DFT results

## CaV2O6 (space group C2/m, No. 12), -0.5% uniaxial strain along [010]
DFT-PBEsol results
average volume per atom: 14.6 Å³/atom

## SrGeH6 (space group R-3m)
DFT-HSE06 results
computed Eg: 1.48 eV

## NbW2Mo8 (space group C2/m, No. 12), -1.6% biaxial strain in the (010) plane
DFT-PBEsol results
N(E) within ~0.4 eV of EF: 0.546 states/eV per atom
ΔE vs. the undeformed cell: 13.94 meV per atom
avg. in-plane stress (+ = tension): -9.118 GPa

## La3AgN3 (space group P4/mmm, No. 123)
DFT-HSE06 results
bulk modulus B0: 117 GPa